Calculated properties

Cu$_{2}$CdSnTe$_{4}$ (001) grown on CdZnTe$_{2}$ (001) [zincblende (100)]
functional: r2SCAN+rVV10
separation work: 0.804 J/m2
d$_{min}$ (film–substrate): 2.57 Å
interface dipole (ID): -0.441 eV

β-W (110) grown on InP (110)
functional: r2SCAN+rVV10
remark: this method failed a lab check: work of separation
separation work: 3.26 J/m2

TiN (100) grown on TbNiSb (100)
functional: r2SCAN+rVV10
remark: this method failed a lab check: work of separation
separation work: 1.51 J/m2

Zr$_{2}$Si (211) grown on PtSi (101)
functional: r2SCAN+rVV10
separation work: 3.49 J/m2
d$_{min}$ (film–substrate): 2.50 Å
Φ(Zr$_{2}$Si) − Φ(PtSi): -0.998 eV

Nb$_{5}$Si$_{3}$ (100) grown on tetragonal ZrO$_{2}$ (001)
functional: r2SCAN+rVV10
remark: this method failed a lab check: work of separation
separation work: 2.02 J/m2

anatase-type TiO$_{2}$ (001)–Cr (110) interface
functional: r2SCAN+rVV10
remark: this method failed a lab check: a work of adhesion's change between two substrates
ideal work of separation (W$_{sep}$): 2.20 J/m2
work of adhesion (limited to the metal's work of cohesion): 2.20 J/m2
equilibrium contact angle: 107 degrees

WC-terminated W$_{2}$C (110)–Au (111) interface
functional: r2SCAN+rVV10
ideal work of separation (W$_{sep}$): 2.77 J/m2
work of adhesion (limited to the metal's work of cohesion): 2.45 J/m2
equilibrium contact angle: 0 degrees
film–substrate separation: 1.73 Å

Re (0001) grown on Fe (110)
functional: r2SCAN+rVV10
separation work: 5.12 J/m2
d$_{min}$ (film–substrate): 2.43 Å
Φ(Re) − Φ(Fe): -0.114 eV

SmRh (110) grown on WC (10-10)
functional: r2SCAN+rVV10
separation work: 3.69 J/m2
d$_{min}$ (film–substrate): 2.01 Å
Φ(SmRh) − Φ(WC): -2.03 eV

tetragonal BaTiO$_{3}$ (110) grown on ferroelectric orthorhombic HfO$_{2}$ (110)
functional: r2SCAN+rVV10
separation work: 1.90 J/m2
d$_{min}$ (film–substrate): 1.83 Å
interface dipole (ID): -0.0850 eV

MgTe$_{2}$O$_{5}$ (110) grown on InVO$_{4}$ (010)
functional: r2SCAN+rVV10
separation work: 1.39 J/m2
d$_{min}$ (film–substrate): 2.08 Å
interface dipole (ID): -2.72 eV

PtGe$_{2}$ (010) grown on Rh (110)
functional: r2SCAN+rVV10
separation work: 3.75 J/m2
d$_{min}$ (film–substrate): 2.35 Å
Φ(PtGe$_{2}$) − Φ(Rh): 0.0572 eV

Fd-3m LaRu2(100) on P63mc ZnO(11-20)
functional: r2SCAN+rVV10
remark: this method failed a lab check: work of separation
separation work: 2.63 J/m2

IrO$_{2}$ (100) grown on YRh$_{2}$ (110)
functional: r2SCAN+rVV10
separation work: 4.11 J/m2
d$_{min}$ (film–substrate): 2.03 Å
Φ(IrO$_{2}$) − Φ(YRh$_{2}$): 2.46 eV

SiSe$_{2}$ (110) grown on BaZnF$_{4}$ (010)
functional: r2SCAN+rVV10
separation work: 0.219 J/m2
d$_{min}$ (film–substrate): 2.95 Å
interface dipole (ID): -0.245 eV

TiPtGe (100) grown on CdSiAs$_{2}$ (101), fit 2
functional: r2SCAN+rVV10
separation work: 1.64 J/m2
d$_{min}$ (film–substrate): 2.33 Å
interface dipole (ID): 0.0711 eV

Im-3m Nb(110) on R-3m Bi2GeTe4(0001)
functional: r2SCAN+rVV10
remark: this method failed a lab check: work of separation
separation work: 2.18 J/m2

AlInAs$_{2}$ (112) [zincblende (110)] grown on Ag$_{2}$SiO$_{3}$ (001)
functional: r2SCAN+rVV10
separation work: 1.58 J/m2
d$_{min}$ (film–substrate): 1.76 Å
interface dipole (ID): -0.663 eV

Sc$_{2}$Si$_{2}$O$_{7}$ (110)–Tl (0001) interface
functional: r2SCAN+rVV10
remark: this method failed a lab check: a work of adhesion's change between two substrates
ideal work of separation (W$_{sep}$): 0.380 J/m2
work of adhesion (limited to the metal's work of cohesion): 0.380 J/m2
equilibrium contact angle: 101 degrees

Zr$_{3}$GeO$_{8}$ (001) grown on GaGeTe (0001)
functional: r2SCAN+rVV10
separation work: 0.290 J/m2
d$_{min}$ (film–substrate): 3.41 Å
interface dipole (ID): 0.0720 eV

Bi$_{2}$Al$_{4}$O$_{9}$ (010) grown on Si (110)
functional: r2SCAN+rVV10
separation work: 1.42 J/m2
d$_{min}$ (film–substrate): 1.65 Å
interface dipole (ID): -1.99 eV

Pm-3m NiAl(110) on R-3m Sb(0001)
functional: r2SCAN+rVV10
separation work: 1.04 J/m2
d$_{min}$ (film–substrate): 2.46 Å
Φ(NiAl) − Φ(Sb): 0.638 eV

Fm-3m HfN(100) on Im-3m W(100)
functional: r2SCAN+rVV10
separation work: 6.63 J/m2
d$_{min}$ (film–substrate): 2.19 Å
Φ(HfN) − Φ(W): -2.03 eV

Li (110) grown on TiB (210)
functional: r2SCAN+rVV10
separation work: 1.95 J/m2
d$_{min}$ (film–substrate): 2.23 Å
Φ(Li) − Φ(TiB): -1.11 eV